First-principles data

Crystal	Symmetry	System	Functional	Result
CsB3S5	P1	[100] axis strained uniaxially by -1.5%	hybrid DFT (HSE06)	calculated band-gap energy 3.52 eV
ZnFe4Ta	F-43m	-	TPSS	electronic density of states near the Fermi level (within about 0.2 eV) 0.672 states/eV per atom; spin polarization around the Fermi energy 14.69 %; maximum site-projected spin moment 1.717 Bohr magnetons